Calculated properties

formula, case, theory, remark, luminescence band width at 0 K for capture of a hole by the defect with charge -1 [eV]
monoclinic hafnium(IV) oxide, "point defect v(O), O sublattice position coordinated by 4 Hf atoms, mean separation 2.20 Å, total spin magnetization 0 μB (charge state 0), 1 μB (charge state -1)", HISS, the host also self-traps holes; such values missed their lab check, 0.48